Simulation summary

1. Si(100)-2×1 saturated with one OH and one H per dimer (OH groups aligned on one side of the row), band of the Si-O stretch of O bonded to Hf and Si (mixed with the Hf-O stretch of O bonded to Hf and Si; one mode per cell) at the reacting site after the step O-H* + Hf(NEtMe)4 → O-Hf(NEtMe)3* + HNEtMe, lateral cell size 1.2 nm²: rev-vdW-DF2 (remark: not checked against measurements; the product may have lower forms) IR intensity per cell with the field normal to the surface 180 km/mol
2. amorphous SiO2 with 4.1 OH per nm², band of the rock of CH2 bonded to C and N (mixed with the rock of CH3 bonded to C; 2 modes per cell) at the reacting site after the step O-H* + O-Hf(NEtMe)3* → (O)2Hf(NEtMe)2* + HNEtMe (earlier: Hf(NEtMe)4 binds at O-H and loses NEtMe as HNEtMe), 1.5 nm² cell: DFT-PBEsol (remark: not checked against measurements; one small patch, and a learned potential made the glass; the product may have lower forms) IR intensity per cell with the field normal to the surface 0.6 km/mol